| crystal | symmetry | method | result |
|---|---|---|---|
| cubic Ag4 Au1 La1 | F-43m, #216 | r²SCAN | imaginary part of the interband dielectric function at 0.5 eV 163; imaginary part of the interband dielectric function at 0.75 eV 53; imaginary part of the interband dielectric function at 1 eV 20; imaginary part of the interband dielectric function at 1.25 eV 6.9; imaginary part of the interband dielectric function at 1.5 eV 7.5; imaginary part of the interband dielectric function at 2 eV 14 |
| monoclinic Ca1 Ge1 Te2 | Pm, #6 | r2SCAN+rVV10 shifted to the HSE06 gap | refractive index along the b axis at 589 nm 4.52; refractive index n for 589 nm light polarised at 42° to the c axis 4.00; 589 nm refractive index along an indicatrix axis inclined at 44° to a 4.42 |
| RaB2O4 | Pbcn | r²SCAN | avg. Bader charge (Ra) 1.71 e; avg. Bader charge (B) 2.42 e; avg. Bader charge (O) -1.63 e |
| trigonal N1 O1 P1 Th2 | P3m1, #156 | r2SCAN shifted to the HSE06 gap | n_⊥c (λ = 589 nm) 3.16; real part of the refractive index for E ∥ c at 589 nm 3.18 |